2D SnS (monolayer, SnS prototype), uniaxial strain ε = -2% (zigzag), other in-plane axis fixed, optimized from a polar initial guess
functional: r²SCAN
remark: not checked against measurements
2D stress along the armchair axis (positive if tensile): -0.35 N/m
2D stress along the zigzag axis (positive if tensile): -0.85 N/m

clean germanium (001) surface with a 2×1 reconstruction, reaction Te (adatom) + Ge (top layer) → Te (top layer) + Ge (adatom) (incorporation of an adatom), 2.56 nm² surface cell
functional: rev-vdW-DF2//r2SCAN+rVV10
remark: not checked against measurements
incorporation energy (negative if favourable): -0.33 eV

hydroxylated monoclinic ZrO2(-111), with 4.5 bridging OH per nm², reaction O-H* + HfCl4 → O-HfCl3* + HCl, 1.33 nm² cell, gas at 10 Pa
functional: transition-state theory on rev-vdW-DF2//r2SCAN+rVV10
remark: not checked against measurements; with estimated vibrations
Arrhenius activation energy of desorption of the gaseous product (250 °C): 0.45 eV
log10 of the rate constant of desorption of the gaseous product in s⁻¹ (250 °C): 10.9

otherwise H-covered Si(001)-2×1, reaction SbH3(g) → SbH2* + H* (dissociative adsorption) at neighbouring atoms of two dimers in one row (bare Si and bare Si), 2.36 nm² cell
functional: rev-vdW-DF2//r2SCAN+rVV10
remark: not checked against measurements
reaction energy (from the separated reactants to the product): -2.82 eV

amorphous In-Ga-Zn-O (In:Ga:Zn = 5:1:3), O atom (bonded to 2 In, 1 Ga and 1 Zn; 2.82 Å from the defect) at an O vacancy holding two H (charge +2; as one H on metal and a hydroxyl; the missing O was bonded to 3 In and 1 Ga; nearest metals Ga at 1.8 Å, In at 2.3 Å, In at 2.3 Å, In at 2.3 Å and In at 3.5 Å)
functional: HSE06 on r2SCAN geometries
remark: such values missed their lab check; a learned potential made the glass
quadrupole coupling C_Q of ¹⁷O: 2.40 MHz

amorphous In-Ga-Zn-O (In:Ga:Zn = 1:3:2), O atom (bonded to 2 Ga and 1 Zn at 1.83 to 2.01 Å), defect-free quenched configuration #4
functional: LAK on r2SCAN geometries
remark: such values missed their lab check; a learned potential made the glass
quadrupole coupling C_Q of ¹⁷O: 3.35 MHz

Si-Si bond cleavage in SiH2F-SiH3 (a cluster model of silicon) by HF2⁻ in aqueous solution, 3 additional explicit H₂O, etchant at 1 mol L⁻¹, associative reaction path
functional: ωB97M-V/C-PCM//B3LYP-D4
remark: this method missed its lab check
Gibbs energy barrier at 25 °C (largest rise from the reactants or any minimum reached first): 65.8 kJ/mol
log10 of the Eyring rate per bond in s⁻¹ (25 °C, 1 mol/L of etchant): 1.3

clean cubic TaN(100) in a distorted geometry, Cl atom (bonded to Mo, and to Ta of the surface; one of 2 alike) of intact adsorbed MoO2Cl2, 0.65 nm⁻² coverage
functional: r2SCAN on r2SCAN+rVV10 geometries
remark: the thin slab distorts; the surface is metastable, as it has a lower form
Bader charge of Cl (ground state): -0.66 e
Bader charge of Cl (with the core hole, counting its charge): -0.03 e
adsorbate's gain of Bader electrons with the core hole (which overstates the charge transfer): 0.57

gas-phase reaction PH2(OiPr) → PH3 + Me2CO
functional: transition-state theory on PBE0-D3(BJ)
remark: not checked against measurements
log10 of the high-pressure rate constant in s⁻¹ (200 °C): -19.4
log10 of the high-pressure rate constant in s⁻¹ (300 °C): -13.7
log10 of the high-pressure rate constant in s⁻¹ (400 °C): -9.7

a-Si3N4 slab terminated by NH2 (4.3 nm⁻²) and NH (4.3 nm⁻²), reaction N-H* + Hf(MeCp)2Me(OMe) → N-Hf(MeCp)2(OMe)* + CH4 (Hf(MeCp)2Me(OMe) = methoxo(methyl)bis(methylcyclopentadienyl)hafnium) at a full inhibitor layer of butanal (bound by butanal → C4H8O*; 0.9 per nm²), 1.16 nm² supercell
functional: rev-vdW-DF2//r2SCAN+rVV10
remark: not checked against measurements; its edge-sharing tetrahedra may be unusually reactive; one patch of a glass that a learned potential made; the slab has a lower form
transition-state energy (relative to the separated reactants): 0.10 eV
activation barrier (from the adsorbed state): 1.09 eV
shift of the transition-state energy by the inhibitor (inhibited less uninhibited surface, each at its best site): -0.08 eV
reaction energy (from the separated reactants to the adsorbed products): -1.66 eV
reaction energy (from the separated reactants to the separated products): -1.63 eV

low-density amorphous InGaZnO4 (4.75 g/cm³), O atom (bonded to 1 In and 2 Ga at 1.81 to 2.08 Å), defect-free quenched configuration #4
functional: r2SCAN with semicore states
remark: such values missed their lab check; a learned potential made the glass
quadrupole coupling C_Q of ¹⁷O: 4.04 MHz

slab model of the tetragonal HfO2 (110) surface (P42/nmc, free-standing, 6 cation layers), 1×2 slab supercell, both faces clean, symmetry constraints on, (hkl) in the 3.6 × 3.6 × 5.2 Å setting
functional: r2SCAN+rVV10
remark: not checked against measurements; keeps its phase only while its symmetry is held
spacing between cation layers 1 and 2 (counted from the surface, mean of both faces): 2.421 Å
spacing between cation layers 2 and 3 (counted from the surface, mean of both faces): 2.588 Å
spacing between cation layers 3 and 4 (counted from the surface, mean of both faces): 2.520 Å

B2 HfRu (Pm-3m), r2SCAN structure
functional: LAK + Boltzmann transport with a constant mean free path
remark: the same calculation in r2SCAN missed its lab check
apparent carrier density from the size of the mean Hall coefficient at 295 K: 1.30 ×10²² cm⁻³
Hall mobility at 295 K per nm of mean free path: 1.89 cm²/(V s)

single Cu adatom on one layer of pseudomorphic Pt on W(110)
functional: RPBE
remark: the same calculation in r2SCAN+rVV10 missed its lab check on metal adatoms; the added element's arrangement is assumed
adsorption energy from the free atom (negative if bound): -2.516 eV

dissociation of AlF2I⁻ into AlFI and F⁻ in the gas phase
functional: ωB97M-V//ωB97X-D3(BJ)
remark: not checked against measurements
dissociation energy at 0 K: 4.40 eV

the gas-phase dissociation InF3(NCMe)⁻ (in loosely held pieces) → InF2(NCMe)⁻ (as loosely held pieces) + F, NCMe: acetonitrile
functional: ωB97M-V//ωB97X-D3(BJ)
remark: not checked against measurements
dissociation energy at 0 K: 3.58 eV

Cu (Fm-3m), in shear on (110) along [001], other stresses relaxed
functional: GGA-PBEsol
remark: past the first instability in r2SCAN
true shear stress (at 21% shear strain): 15.6 GPa
true shear stress (at 24.5% shear strain): 16.7 GPa
true shear stress (at 28% shear strain): 16.9 GPa
true shear stress (at 29.8% shear strain): 16.6 GPa
true shear stress (at 31.5% shear strain): 16.1 GPa

polar orthorhombic (Pca21) ZrO2 with Sr on 3.12% of the cation sites and compensating vacancies on 1.56% of the O sites, epitaxially strained to the (001) plane of the polar phase at -2% biaxial strain, in its own lowest-energy orientation, single Zr31SrO63 SQS
functional: LDA
remark: not checked against measurements
shortest edge of the pseudocubic cell: 4.921 Å
middle edge of the pseudocubic cell: 5.118 Å
longest edge of the pseudocubic cell: 5.245 Å

rutile TiO2 supercell (8 formula units) containing 1 oxygen vacancy and 2 Y substituting for Ti, (101) film strained to lattice-match SnO2, minimum-energy configuration among those sampled, P1 space group
functional: LDA
remark: not checked against measurements
theoretical band gap: 2.52 eV

RuO2 (P4_2/mnm, No. 136), hydrogen hopping between interstitial positions, slowest diffusion direction, in the (001) plane, tunneling neglected
functional: PBEsol + harmonic transition-state theory on rescaled r2SCAN geometries and vibrations
remark: not checked against measurements; run without spin, though r2SCAN would give the crystal moments
log10 of the diffusivity in m²/s (100 °C): -22.8
log10 of the diffusivity in m²/s (400 °C): -15.3
log10 of the diffusivity in m²/s (800 °C): -11.9
activation energy of diffusion (Arrhenius slope at 400 °C): 1.24 eV
log10 of the diffusion prefactor D0 in m²/s (400 °C): -6.0

first transition state in the aqueous cleavage of the Si-N bond of Si(CH3)3-NHSiH3 (a cluster model of SiCN) by acid hydrolysis with H3O⁺, 3 further explicit waters, etchant at 1 mol/L, associative path; at this point: Si-O forms
functional: ωB97M-V/SMD//B3LYP-D4
Si-N Wiberg bond order (bond to the leaving group): 0.50
intrinsic atomic orbital charge on the central Si: 1.47 e
intrinsic atomic orbital charge on the leaving N: -0.92 e
Si-O Wiberg bond order (forming bond): 0.14

Si2ON2 (Cmc2_1, No. 36), antimony dopant on a silicon site (Sb(Si))
functional: DD-RSH-CAM
remark: an unsure finite-size correction; a charge may not be stable; the carriers may be the host's own; the host's gap may be too wide; this method missed its lab check
transition level above valence band (-4/-5): 7.62 eV
transition level below conduction band (-4/-5): 0.48 eV

gaseous HCOCl, name: formyl chloride
functional: binary-encounter-Bethe (BEB) theory on Hartree-Fock orbitals with an ωB97M-V threshold
remark: not checked against measurements
electron energy at the peak of the ionization cross section: 84 eV

CH3NCH2 adsorbed on the Mo (111) facet
functional: rev-vdW-DF2
remark: this method missed its lab check on binding energies
harmonic free energy of adsorption at 10 Pa (200 °C): -1.02 eV
harmonic free energy of adsorption at 10 Pa (300 °C): -0.76 eV
harmonic free energy of adsorption at 10 Pa (400 °C): -0.49 eV